Calculated properties

Q: What does PBEsol (partly with r²SCAN force constants) + T-matrix and Boltzmann transport give for tungsten incorporated on the gallium sublattice in ZnInGaO<sub>4</sub> in R3m (modeled as ordered, 1 x 10^20 defects per cm^3 of charge +3, ignoring phonon scattering by free carriers, mean over all directions) (remark: the same calculation in r2SCAN missed its lab check on dopants that give free carriers; the defect's scattering is probably a little low; the real, disordered material conducts heat much less well; probably a little high, from the phonon mesh)?
A: The relative decrease in lattice thermal conductivity κ<sub>L</sub> at 300 K is 28 % and the added lattice thermal resistivity Δ(1/κ<sub>L</sub>) at 300 K is 17 m K/kW.